{"compound": "Zn4CuCa", "space_group": "P-6m2", "system": "(11-20) slab", "method": "DFT-PBEsol", "work function [eV]": 3.84}
{"compound": "Be2B2O5", "space_group": "Cmc2_1", "method": "DFT (r2SCAN)", "electronic permittivity by r2SCAN": 2.93}
{"compound": "Zn2GeSiN4", "space_group": "I-4", "system": "(110) slab", "method": "DFT (r2SCAN)", "surface energy [J/m²]": 2.12}
{"compound": "Li12B4O3N", "space_group": "R3m", "system": "NSP calculation", "method": "DFT (r2SCAN)", "energy of formation [eV per atom]": -0.92}